First-principles data

* Y3Pt2Ni(010) (P2_1/m, monoclinic), 8.7 Å thick: r2SCAN+rVV10 (remark: doubtful: it includes the strain energy of another functional's geometry) surface energy 1.61 J m⁻²